Computed values

According to HSE06-D3(BJ)//r²SCAN+rVV10, the reaction O-SiMeCl2* + NH3 → O-SiMeCl(NH2)* + HCl (co-reactant's ligand exchange; following O-H* + SiMeCl3 → O-SiMeCl2* + HCl; the grafted Si is bonded to one O of the surface) on OH-terminated α-cristobalite SiO2(101) with 4.9 OH nm⁻² as single silanols (computational cell spanning 1.63 nm^2) (remark: r2SCAN+rVV10 missed its lab check on barriers) has an activation barrier (from the adsorbed state) of 0.75 eV, a transition-state energy (relative to the separated reactants) of 0.03 eV, a reverse barrier (from an intermediate) of 0.50 eV and an overall barrier (largest rise from any state to a later one, desorption included) of 0.90 eV.